Calculated properties

crystal; space group; system; functional; work function [eV]; lab value
IrNiO₄(110); P2/c; -; r²SCAN; 6.9; -
Pd3Au5; Cmmm; (221) surface; RPBE; 5.1; -
Au₂Y₅Si₂(401); Cmce; -; r²SCAN; 3.4; -
GaV₅C₂(015); Immm; -; r²SCAN; 3.8; -
RhTiMg(001); P4/nmm; -; r²SCAN; 3.0; -
Hf₆C₅N(131); C2/m; -; r²SCAN; 3.5; -
Y₂CH₂(0001); P3̄m1; -; r2SCAN+rVV10; 3.8; -
NbHf₄N₄(001); I4/m; -; r²SCAN; 2.9; -
Ti3Ge; I-4; (210) surface; LDA; 4.2; -
InSb-IV; Cmcm; (021) surface; r2SCAN+rVV10; 4.4; InSb (zinc blende, F-43m): work function = 4.77 eV
BeNi₃Ti₂(112̄0); P6₃/mmc; -; r²SCAN; 4.4; -
scheelite-type MoEuO₄(112); -; -; r2SCAN+U; 3.9; -
BaBiO3; Pm-3m; (110) surface; r²SCAN; 4.6; -
Y4SeS2; R-3m; (10-17) surface; r²SCAN; 2.8; -
InMgSc₃(151); Cmcm; -; r2SCAN+rVV10; 3.9; -
ZrHoSb(001); I4/mmm; -; r2SCAN+rVV10; 2.6; -
ZrRhSi; Pnma; (001) surface; r²SCAN; 4.3; -
Bi₂Pb₂Te₅(0001); P3̄m1; -; vdW-DF3-opt2; 5.6; -
Al₆NiLa₂Si₄(101̄4); R3̄m; spin polarisation off; r²SCAN; 3.9; -
InWTi₂(210); Fm3̄m; -; r²SCAN; 4.0; -
Zr₅HfC₅(201); C2/m; -; r²SCAN; 3.0; -
TaThC₂(014); Pnma; -; r²SCAN; 3.0; -
ZnNaGe(011); P2₁/c; -; r²SCAN; 2.5; -
Heusler Pd₂LiGe(110); -; -; r²SCAN; 4.2; -